Simulation summary

Q: What does LC-ωPBE give for an undercoordinated In with one dangling bond, two bonds to P and one to O near the interface of Al2O3-capped, In-terminated InP(001) (0.4 Å into the InP from interface 2, the lower cation-terminated (001) face of InP against Al2O3, total charge 0, reaction: In• + HCl → In-Cl + H) (remark: one path at one site in one model; the dangling bond's spin starts on another atom; may include a change elsewhere in the stack; not checked against measurements)?
A: The reaction energy from separated reactants to separated products is 0.51 eV.

Q: What does HISS give for near-interface trivalent silicon (two Si back bonds, one O back bond), HfO2 on Si(001) (0.4 Å into the Si from interface 1, the upper (001) face of Si against HfO2, total charge 0, reaction: Si• + HF → Si-F + H) (remark: one path at one site in one model; an end point may not be fully relaxed; not checked against measurements)?
A: The reaction energy from separated reactants to separated products is -0.27 eV.